* bixbyite In2O3 in Ia-3, F on O's site next to interstitial F, in its lowest form at each charge: r2SCAN meta-GGA (remark: not checked against measurements) lowest principal value of the elastic dipole (positive if it expands the crystal) (charge 0) 3.7 eV, middle principal value of the elastic dipole (positive if it expands the crystal) (charge 0) 8.9 eV, highest principal value of the elastic dipole (positive if it expands the crystal) (charge 0) 10.0 eV
* monoclinic HfO<sub>2</sub> in P2<sub>1</sub>/c, W–H defect pair (W<sub>Hf</sub>–H<sub>i</sub>), in its lowest form at each charge: DD-r2SCAN (remark: the supercell may bias an open shell's anisotropy; not checked against measurements) lowest principal value of the elastic dipole (positive if it expands the crystal) (charge 0) -5.2 eV, middle principal value of the elastic dipole (positive if it expands the crystal) (charge 0) -2.4 eV, highest principal value of the elastic dipole (positive if it expands the crystal) (charge 0) -0.5 eV
* β-Ga<sub>2</sub>O<sub>3</sub>, Sn–O defect pair (Sn<sub>Ga</sub>–O<sub>i</sub>), in its lowest form at each charge: HSE06 hybrid DFT (remark: not checked against measurements) lowest principal value of the elastic dipole (positive if it expands the crystal) (charge -1, Fermi level at the valence band top) 3.2 eV, middle principal value of the elastic dipole (positive if it expands the crystal) (charge -1, Fermi level at the valence band top) 20.1 eV, highest principal value of the elastic dipole (positive if it expands the crystal) (charge -1, Fermi level at the valence band top) 23.4 eV
* ZnGaInO<sub>4</sub> in P2/m, W-on-Ga substitution (WGa), with its cations ordered, in its lowest form at each charge: HSE06 hybrid DFT (remark: the supercell may bias an open shell's anisotropy; not checked against measurements) lowest principal value of the elastic dipole (positive if it expands the crystal) (charge +1, Fermi level at the valence band top) 5.6 eV, middle principal value of the elastic dipole (positive if it expands the crystal) (charge +1, Fermi level at the valence band top) 6.3 eV, highest principal value of the elastic dipole (positive if it expands the crystal) (charge +1, Fermi level at the valence band top) 12.4 eV
* zinc blende Si<sub>0.5</sub>Ge<sub>0.5</sub>, B–vacancy defect pair (BGe–VSi), an ordered alloy, in its lowest form at each charge: DD-r2SCAN (remark: the spin is unsure; not checked against measurements) lowest principal value of the elastic dipole (positive if it expands the crystal) (charge -1, Fermi level at the valence band top) -14.6 eV, middle principal value of the elastic dipole (positive if it expands the crystal) (charge -1, Fermi level at the valence band top) -14.6 eV, highest principal value of the elastic dipole (positive if it expands the crystal) (charge -1, Fermi level at the valence band top) -7.4 eV
* diamond (C), substitutional Al dopant (AlC), in its lowest form at each charge: DD-r2SCAN lowest principal value of the elastic dipole (positive if it expands the crystal) (charge +1, Fermi level at the valence band top) 26.8 eV, middle principal value of the elastic dipole (positive if it expands the crystal) (charge +1, Fermi level at the valence band top) 26.8 eV, highest principal value of the elastic dipole (positive if it expands the crystal) (charge +1, Fermi level at the valence band top) 35.5 eV
* ordered Hf<sub>0.5</sub>Zr<sub>0.5</sub>O<sub>2</sub> in Pc, Ti-on-Hf substitution (TiHf), an ordered alloy, in its lowest form at each charge: r2SCAN meta-GGA (remark: not checked against measurements) lowest principal value of the elastic dipole (positive if it expands the crystal) (charge 0) -7.1 eV, middle principal value of the elastic dipole (positive if it expands the crystal) (charge 0) -5.4 eV, highest principal value of the elastic dipole (positive if it expands the crystal) (charge 0) -3.0 eV
* α-Al2O3 in R-3c, P on Al's site, in its lowest form at each charge: r2SCAN meta-GGA (remark: not checked against measurements) lowest principal value of the elastic dipole (positive if it expands the crystal) (charge +2, Fermi level at the valence band top) -8.9 eV, middle principal value of the elastic dipole (positive if it expands the crystal) (charge +2, Fermi level at the valence band top) -8.9 eV, highest principal value of the elastic dipole (positive if it expands the crystal) (charge +2, Fermi level at the valence band top) 8.7 eV